First-principles data

| Crystal | Space group | System | lab value | Functional | Remark | Surface formation energy [J/m2] |
|---|---|---|---|---|---|---|
| delta-tantalum(III) nitride(211) surface | Fm-3m | - | - | r²SCAN | perhaps lowered by a distortion | 1.4 |
| ErOsIr(100) surface | Imma | - | - | r²SCAN | - | 2.4 |
| TmNi2RuBe2(150) surface | Cmmm | no spin | - | r²SCAN | - | 2.3 |
| ordered IrGa0.5Al0.5(110) surface | P4/mmm | - | - | PBEsol | - | 1.6 |
| CsRb2YNb2O8(01-11) surface | P-3m1 | - | - | r²SCAN | perhaps lowered by a distortion | 0.5 |
| Sc6In2N(100) surface | Fm-3m | - | - | r²SCAN | - | 1.3 |
| rock-salt HfN | Fm-3m | (100) surface | - | r²SCAN | - | 1.7 |
| CsK2YNb2O8(01-12) surface | P-3m1 | - | - | r²SCAN | - | 0.5 |
| Er2Ta3Ir15 | P4/mmm | (113) surface | - | r²SCAN | - | 2.8 |
| LiCa2YHf3ZrO12 | P41 | (100) surface | - | r²SCAN | - | 1.3 |
| ZnCr3O4(101) surface | Cm | - | - | r²SCAN | - | 0.3 |
| silicon(IV) oxide (SiO2) | P61 | (11-22) face | SiO2 (amorphous): mean surface energy 0.259 J/m² (296 K, surface enthalpy, dried precipitated silica gel, heat of solution calorimetry) | r²SCAN | perhaps lowered by a distortion | 1.5 |